First-principles data

| compound | space group | theory | remark | E$_{mix}$ (ref. Mn$_3$Co and Mn$_3$Pt, both Pm$\bar{3}$m) [meV atom⁻¹] |
|---|---|---|---|---|
| Mn9CoPt2 | P-3m1 | DFT (PBEsol) | not the ground state; doubtful | 5.669 |